With PW91, we obtain for Sr3ZrHfSnO9 (Amm2) (remark: doubtful: the cell and its end members may not have kept one structure) a mixing energy relative to Sr3ZrSn2O9 and Sr3ZrHf2O9 in the Cmmm structure of -6.812 meV atom⁻¹.